Simulation summary

ωB97M-V//r²SCAN+rVV10 run on a-SiO2 with an OH site density of 4.1 sites/nm², MoO2Cl2 adsorbed on a full inhibitor layer of 1,2,4-triazole (bound by triazole + OH* → C2H2N3* + H2O; 3.4 per nm²), less one molecule per cell,, 1.45 nm² cell (remark: not checked against measurements; one patch of a glass that a learned potential made; the slab has a lower form) finished: molecular adsorption energy (negative if bound) = -1.15 eV
optB88-vdW//r²SCAN+rVV10 run on clean (110) surface of tungsten, tricarbonyl(trimethylenemethane)ruthenium adsorbed on a full inhibitor layer of acetic acid (bound by AcOH → C2H3O2* + ½ H2; 7.4 per nm²), less one molecule per cell,, 1.48 nm² cell (remark: not checked against measurements) finished: molecular adsorption energy (negative if bound) = -0.41 eV